wolframite-type ScTaO4 (P2/c), +2% uniaxial strain along [100], other dimensions held
functional: PBEsol
static permittivity: 25.2

InLiCs2F6 (P-3m1)
functional: PBEsol
static permittivity: 10.1